## hexagonal lanthana, germanium substitutional on lanthanum complexed with a nitrogen substitutional on oxygen, charge state 0, 4-coordinated O site, C1 but close to Cs symmetry
HSE06 at r2SCAN's lattice results
N-Ge bond distance at the defect site: 1.790 angstrom